formula	system	method	remark	spin-up minus spin-down s-electron count in the atomic PAW sphere [electrons]	on-site p spin magnetisation within the PAW radius [electrons]	d-orbital spin population in the atom's PAW sphere [electrons]
amorphous InGaZnO$_4$	In atom (neighbours O at 2.04, 2.18, 2.18 and 2.22 Å; nearest metal Zn at 2.83 Å; 2.55 Å from the defect) at an O vacancy holding one H (charge 0; as H on metal; the missing O was bonded to 1 In and 3 Zn; nearest metals Zn at 1.7 Å, Zn at 1.9 Å, Zn at 2.6 Å, In at 2.7 Å and Ga at 3.2 Å)	HSE06 on r²SCAN geometries	a learned potential made the glass; this form is never the stable one in HSE06	0.056	0.051	0.020